Within r2SCAN on HSE06 geometries, S on O's site next to W on Hf's site in monoclinic HfO2 (space group P21/c) (charge 0, spin 1, on the O site with 3 Hf at a mean 2.08 Å, about C1 symmetry, nucleus: Hf with 7 O at 2.04 to 2.25 Å, 3.34 Å from the atom with the most spin) (remark: hardly checked against measurements for such a metal; the isotropic part lacks core polarization) is found to have a ¹⁷⁷Hf isotropic hyperfine parameter a_iso of 8.80 MHz and a dipolar ¹⁷⁷Hf hyperfine coupling constant T (A∥ = a_iso + 2T) of -0.25 MHz.